DFT results

Crystal, Symmetry, System, Theory, Remark, Result
MgCdZnTe₃, "P3m1, no. 156", -, PBE+D3(BJ), -, hole effective mass (harmonic mean over directions) 0.229 m₀
Mg2HfZrO6, P4/mmm, -, DFT-r2SCAN, doubtful, hole effective mass (harmonic mean over directions) 1.619 m₀
InGa₃Al₂P₆, "P3m1, no. 156", -, revPBE+D3(BJ), -, hole effective mass (harmonic mean over directions) 0.354 m₀
LiCuS, P63/mmc, +2% biaxial strain in the (0001) plane, DFT-r2SCAN, -, hole effective mass (harmonic mean over directions) 0.360 m₀; total energy per atom referenced to zero strain 8.340 meV/atom; ⟨σ_∥⟩ (tension positive) 4.339 GPa
LiAlSn₂O₆, "R3, no. 146", under biaxial strain of +2.4% in the (0001) plane, DFT-PBEsol, doubtful, hole effective mass (harmonic mean over directions) 3.506 m₀
HfZr₂GeO₈, "Cm, no. 8", -, SCAN, doubtful, hole effective mass (harmonic mean over directions) 7.714 m₀
Ga3Al4As7, R3m, R3m order with 29% unlike pairs, DFT-PBE, -, hole effective mass (harmonic mean over directions) 0.147 m₀
AlB2N3, Cm, -2.4% biaxial strain in the (001) plane, rev-vdW-DF2, -, hole effective mass (harmonic mean over directions) 1.127 m₀; total energy per atom referenced to zero strain 18.79 meV/atom; ⟨σ_∥⟩ (tension positive) -13.17 GPa
CdZnSSe, P3m1, -, DFT (LDA), -, hole effective mass (harmonic mean over directions) 0.284 m₀
ZnSc₂O₄ spinel, -, -, revPBE, -, hole effective mass (harmonic mean over directions) 0.965 m₀
cubic CsSnBr3, Pm-3m, +2.4% biaxial strain in the (001) plane, DFT-PBEsol, -, hole effective mass (harmonic mean over directions) 0.049 m₀; ⟨σ_∥⟩ (tension positive) 1.195 GPa
NaLiH₂, "P4/mmm, no. 123", under biaxial strain of -2% in the (001) plane, DFT-r2SCAN, -, hole effective mass (harmonic mean over directions) 0.702 m₀